One Xe atom in BPSG (Si28B6P4O75 model, Si:B:P = 14:3:2) (most favorable site in one cell, center to nearest glass atom 2.95 Å before insertion, shortest contact after insertion 3.20 Å for Xe–O, no thermal motion) was studied in r2SCAN+rVV10 (remark: the glass is a bond-switching model), where its highest harmonic frequency of the guest (host atoms fixed) equals 80 cm^-1, its 2nd highest harmonic normal-mode frequency of the gas species with the glass network fixed equals 50 cm^-1 and its 3rd highest harmonic normal-mode frequency of the gas species with the glass network fixed equals 30 cm^-1. Chlorine replacing aluminum in Al5W (P6322, hexagonal) (the 2d Al site) was studied in RPBE (remark: not checked against measurements), where its relative formation energy of Cl (most stable site = 0) under extreme Al-rich conditions, at which a native defect forms at no energy cost equals 1.50 eV, its relative formation energy of Cl (most stable site = 0) under extreme W-rich conditions, at which a native defect forms at no energy cost equals 0.34 eV and its formation energy above that of the most favorable Cl site, for chemical potentials at the middle of their allowed range equals 0.34 eV. Within r2SCAN+rVV10, the reaction imidazole → N2C3H3* + H* (by N-H scission) on a-HfO2 with a surface OH coverage of 6.7 per nm² (A = 1.19 nm² per cell) (remark: not checked against measurements; one patch of a glass that a learned potential made) is found to have a reaction energy from the separated reactants to the adsorbed products of -0.95 eV. Within PBE0-D3(BJ)//ωB97X-D3(BJ), electron-attachment-induced PH3 loss from gas-phase TiCl4(PH3) giving TiCl4⁻ (remark: not checked against measurements) is found to have a minimum energy thermochemically required for the reaction at 0 K of -2.59 eV. The reaction N-H* + Hf(OiPr)4 → N-Hf(OiPr)3* + iPrOH (Hf(OiPr)4 = tetraisopropoxohafnium) at a full inhibitor layer of acetylacetone (enol) (bound by Hacac + NH2* → C5H7O2* + NH3; 3.4 per nm²), less one molecule per cell, on a-Si3N4 with 4.3 NH2/nm² and 4.3 NH/nm² (10 Pa gas pressure, 1.16 nm² cell) was studied in transition-state theory on rev-vdW-DF2//r2SCAN+rVV10 (remark: not checked against measurements; crowded by its periodic images; from a constrained structure, not a true saddle; its edge-sharing tetrahedra may be unusually reactive; one patch of a glass that a learned potential made; the slab has a lower form; with estimated vibrations), where its log10 of the net turnover frequency in s⁻¹ at 150 °C, neglecting competing reactions equals -28.0, its log10 of the net turnover frequency in s⁻¹ at 250 °C, neglecting competing reactions equals -23.9 and its log10 of the net turnover frequency in s⁻¹ at 350 °C, neglecting competing reactions equals -21.0. Al,F-codoped monoclinic ZrO2 (P21/c) with Al on 6.25% of cation sites and F on 3.12% of anion sites (σ = 0, single SQS configuration, Zr30Al2O62F2) was studied in HSE06 on r2SCAN+rVV10 geometries (remark: not checked against measurements), where its computed energy gap (counting any defect levels) equals 5.22 eV. The reaction O-H* + O-SiMe2(NMe2)* → (O)2SiMe2* + HNMe2 (later ligand exchange; following O-H* + SiMe2(NMe2)2 → O-SiMe2(NMe2)* + HNMe2; the grafted Si is bonded to one O of the surface) on OH-terminated amorphous InGaZnO4 (6.9 OH/nm²) (A = 1.16 nm² per surface cell) was studied in r2SCAN+rVV10 (remark: not checked against measurements; one patch of a glass that a learned potential made), where its energy of reaction to the separated products, best of the sites examined equals 0.20 eV. Within r2SCAN + harmonic transition-state theory, regular O atom near the a-SiO2/a-InGaZnO4 interface (model 2) (3.4 Å into the amorphous InGaZnO4 from interface 2, total charge +1, reaction: O-H → H on another O, sought towards the channel's middle) (remark: one path at one site in one model; only H's modes are counted; no tunnelling; not checked against measurements) is found to have a kf,H/kf,D at 125 °C of 3.8 and a kf,H/kf,D at 400 °C of 2.4. Within r2SCAN meta-GGA, a Ga atom (neighbours O at 1.84, 1.90, 1.93 and 2.03 Å; nearest metal Ga at 3.11 Å; 1.94 Å from the defect) at an O vacancy holding one H (charge 0; as H on metal; the missing O was bonded to 3 Ga; nearest metals Ga at 1.8 Å, Ga at 1.8 Å, Ga at 1.9 Å, Ga at 3.1 Å and Ga at 3.7 Å) in amorphous Ga2O3 (remark: not checked against measurements; a learned potential made the glass; this method's Ga and In couplings were 30 to 70% too small in two measured radicals; the isotropic part lacks core polarization; this form is never the stable one in HSE06) is found to have a ⁶⁹Ga isotropic HFC constant of 60.0 MHz, a principal ⁶⁹Ga hyperfine coupling constant of smallest magnitude of 57.0 MHz, a principal ⁶⁹Ga HFCC (middle in magnitude) of 57.6 MHz and a ⁶⁹Ga hyperfine coupling Azz (largest-magnitude principal value) of 65.4 MHz. Within r2SCAN with HSE06 band edges, the point defect Y_Ge in alpha-quartz GeO2 (each chemical potential set to the energy per atom of the pure element) (remark: not converged with the cell's size; not checked against measurements) is found to have a defect formation energy E^f for a mid-gap Fermi level of -2.27 eV and a favored charge state for the Fermi level at the gap center of -1 e. The etch step (*Ge)(*GeH)(*Si)SiF + HF(g) + H2O(g) → (*Ge)(*Si)SiF2 + *GeH2 + H2O(g) (HF breaking the Si-Ge dimer bond, with H2O as the proton's relay) on Si0.5Ge0.5(100) 2×1 with a single H bonded to each dimer atom (Si site with initial d(Si–F) = 1.61 Å, d(Si–Si) = 2.36 Å, d(Si–Ge) = 2.39, 2.45 Å, 1.22 nm² supercell) was studied in rev-vdW-DF2//r2SCAN+rVV10 (remark: not checked against measurements; one random arrangement of the alloy), where its co-adsorption energy of both molecules before reaction (negative if bound) equals -0.79 eV, its overall reaction energy, separated reactants to separated products equals -1.35 eV, its energy of reaction from the isolated reactants to the adsorbed products, without desorption equals -1.53 eV and its desorption energy of the product molecule equals 0.18 eV. Within r2SCAN meta-GGA, the point defect C_Ga in zinc-blende GaAs (F-43m) (q = +1) is found to have a diagonal element of the isotropic on-site force-constant matrix of C of 10.4 eV/Å².